Calculated properties

* dehydrated amorphous SiO2 with strained, exposed Si sites and 1.4 free OH/nm², C atom (bonded to 3 H and Si; C-Si 1.86 Å; one of 2 alike) of intact adsorbed SiMe3(OEt), coverage 0.69 per nm²: HSE06 ΔSCF on r²SCAN+rVV10 geometries (remark: its lab check passed, but had no case like this; one small patch, and a learned potential made the glass; the surface is metastable, as it has a lower form) C 1s XPS peak position on a binding-energy scale zeroed at the adsorbate-free surface's vacuum level and calibrated with one measured line 290.63 eV
* Ru(0001), with a quarter layer of O in hcp hollows (2×2), C atom (bonded to 3 H and Si; one of 2 alike) of intact adsorbed SiMe2(NMe2)2, coverage 0.99 per nm²: PBEsol ΔSCF on r²SCAN+rVV10 geometries (remark: its lab check passed, but had no case like this; the hole is probably overscreened in this small cell; a charge-transfer final state, so the main line may lie higher) C 1s binding energy (referenced to the Fermi level, calibrated to one measured line) 284.95 eV
* diamond(111), with one H on each top C atom: HSE06 ΔSCF on r²SCAN+rVV10 geometries BE(C 1s) relative to E_vac for interior atoms ~2 Å beneath the surface (single-line experimental calibration) 288.22 eV
* clean C54 TiSi2(001) surface, C atom (bonded to H, 2 C and Ru, and to Ti of the surface; C-C 1.44 Å, C-Ru 2.22 Å, C-surface Ti 2.52 Å) of intact adsorbed RuCp2, coverage 0.64 per nm²: PBEsol ΔSCF on r²SCAN+rVV10 geometries (remark: its lab check passed, but had no case like this; the thin slab distorts; the surface is metastable, as it has a lower form; partly dissociated, with a bond stretched by over 18%) C 1s binding energy (referenced to the Fermi level, calibrated to one measured line) 285.22 eV
* bare α-Al2O3(0001), C atom (bonded to 3 H and C; one of 4 alike) of intact adsorbed Zr(NEtMe)4, coverage 0.73 per nm²: r²SCAN ΔSCF on r²SCAN+rVV10 geometries (remark: its lab check passed, but had no case like this) C 1s XPS peak position on a binding-energy scale zeroed at the adsorbate-free surface's vacuum level and calibrated with one measured line 289.89 eV
* clean (0001) surface of β-Si3N4, C atom (bonded to H and 2 C, and to Si of the surface; C-C 1.55 to 1.57 Å, C-surface Si 1.84 Å) of intact adsorbed aniline, coverage 0.67 per nm²: PBEsol ΔSCF on r²SCAN+rVV10 geometries (remark: its lab check passed, but had no case like this; the surface is metastable, as it has a lower form) C 1s XPS peak position on a binding-energy scale zeroed at the adsorbate-free surface's vacuum level and calibrated with one measured line 290.18 eV
* bare, unpassivated (001) surface of the monoclinic polymorph of HfO2, C atom (in C2H3O; bonded to O and C, and to O of the surface) of reacted acetic acid (split into C2H3O (on Hf and O) and OH (on Hf)), coverage 0.95 per nm²: PBEsol ΔSCF on r²SCAN+rVV10 geometries (remark: its lab check passed, but had no case like this; the surface is metastable, as it has a lower form; other products may be lower; less sure, as electrons probably drifted into a level that the hole pulls down) C 1s XPS peak position on a binding-energy scale zeroed at the adsorbate-free surface's vacuum level and calibrated with one measured line 294.74 eV
* hydroxylated anatase TiO2(001), with 4.7 terminal OH per nm², C atom (in C6H19N2Si, which has no bond to the surface; bonded to 3 H and N; C-N 1.49 Å; one of 3 alike) of reacted SiMe2(NMe2)2 (turned into C6H19N2Si (with H from the slab, with no bond to the surface)), coverage 0.78 per nm²: r²SCAN ΔSCF on r²SCAN+rVV10 geometries (remark: its lab check passed, but had no case like this; the real surface's full reconstruction is left out; other products may be lower) C 1s XPS peak position on a binding-energy scale zeroed at the adsorbate-free surface's vacuum level and calibrated with one measured line 291.98 eV
* bare amorphous InGaZnO4, C atom (in C2H6Ga; bonded to 3 H and Ga; C-Ga 1.96 Å) of reacted GaMe3 (split into C2H6Ga (on O) and CH3 (on Ga)), coverage 0.86 per nm²: r²SCAN ΔSCF on r²SCAN+rVV10 geometries (remark: its lab check passed, but had no case like this; one small patch, and a learned potential made the glass; other products may be lower) C 1s XPS peak position on a binding-energy scale zeroed at the adsorbate-free surface's vacuum level and calibrated with one measured line 289.51 eV
* clean (111) surface of rhodium, C atom (bonded to 3 H and Al, and to Rh of the surface) of intact adsorbed AlMeCl2, coverage 1.01 per nm²: RPBE ΔSCF on r²SCAN+rVV10 geometries (remark: its lab check passed, but had no case like this) C 1s binding energy (referenced to the Fermi level, calibrated to one measured line) 283.60 eV
* gaseous tricarbonyl(1,3-cyclohexadiene)ruthenium (Ru(chd)(CO)3), C atom (bonded to O and Ru; one of 3 alike), isolated molecule: r²SCAN ΔSCF on r²SCAN+rVV10 geometries (remark: its lab check passed, but lacked some of these elements) C 1s binding energy (referenced to the vacuum level, calibrated to one measured line) 293.03 eV, carbon 1s core-electron binding energy shift (ΔCEBE) from C bonded to 4 H in gaseous CH4 2.19 eV, initial-state contribution to the carbon 1s chemical shift from carbon with 4 bonded hydrogen neighbours in CH4 vapour 3.75 eV, core-hole screening part of the C 1s CLS relative to C coordinated to 4 H in an isolated CH4 molecule -1.56 eV
* Si0.5Ge0.5(100)-(2×1), with one H on each dimer atom, C atom (in C5H13AlO; bonded to 3 H and Al; one of 2 alike) of reacted AlMe2(OiPr) (inserted into a surface Ge-Si bond), coverage 0.82 per nm²: HSE06 ΔSCF on r²SCAN+rVV10 geometries (remark: its lab check passed, but had no case like this; one random arrangement of the alloy; other products may be lower) C 1s XPS peak position on a binding-energy scale zeroed at the adsorbate-free surface's vacuum level and calibrated with one measured line 287.96 eV